Computed values

1. FeB-type hafnium monosilicide: r²SCAN density 10.13 g/cm³, energy above competing phases -84 meV/atom, cohesive energy 6.37 eV/atom, states at Fermi level 0.19 per eV per atom [measured: density = 10.27 g/cm³ (FeB type)]
2. Y4As2O [I4/mmm, No. 139]: r2SCAN+rVV10 energy of formation -1.73 eV per atom